{"compound": "orthorhombic HfScCo", "space_group": "Ima2, no. 46", "method": "r2SCAN", "remark": "doubtful", "ΔE_mix vs. I4/mcm Sc2Co and I4/mcm Hf2Co [meV per atom]": 31.69}